DFT results

ωB97X-D3(BJ) predicts that the reactant-side complex (gas-phase protolysis, NbI₅ + HCOOH → Nb(HCOO)I₄ + HI) (spin singlet) has an entropy at 298 K and 1 bar relative to the separated reactants of -161.3 J/(mol K) and a total Hirshfeld charge on the first reactant's atoms of -0.13 e. ωB97X-D3(BJ) gives the product-complex minimum on the gas-phase potential energy surface for the protolysis RuOF₄ + N₂H₄ → RuO(NH₂NH)F₃ + HF (spin singlet) (remark: spin-contaminated) an entropy at 298 K and 1 bar relative to the separated reactants of -136.8 J/(mol K), a F-H distance (additional bond between the two reactants) of 1.44 Å, a F-H Mayer bond order (additional bond between the two reactants) of 0.19, a total Hirshfeld charge on the first reactant's atoms of -0.50 e and a magnitude of the net spin population on the first reactant's atoms of 0.91.